* bare Co(0001), surface Co atom (bonded to 9 Co, and to Si and Cl of the adsorbate; 0.1 Å above the adsorbate-free surface's top heavy atom) beside reacted SiHCl3 (split into Cl2Si (on Co), H (on Co) and Cl (on Co)), coverage 1.19 per nm²: r2SCAN on r2SCAN+rVV10 geometries (remark: other products may be lower) net Bader charge of the cobalt atom in the ground state 0.10 e, Q_Bader of Co (final state, incl. core-hole charge) -0.01 e, Co local magnetic moment (spin part, ground state) 1.81 Bohr magnetons, local spin moment of Co in the presence of the core hole 0.50 Bohr magnetons
* pristine CoSi₂(111) terminated by a complete Si–Co–Si triple layer, surface Co atom (bonded to 7 Si, and to In of the adsorbate; 0.6 Å below the adsorbate-free surface's top heavy atom) beside reacted InCl3 (split into Cl2In (on Co and Si) and Cl (on Co and Si)), adsorbate coverage of 0.91 per nm²: r2SCAN on r2SCAN+rVV10 geometries (remark: other products may be lower) net Bader charge of the cobalt atom in the ground state -1.07 e, Q_Bader of Co (final state, incl. core-hole charge) -0.77 e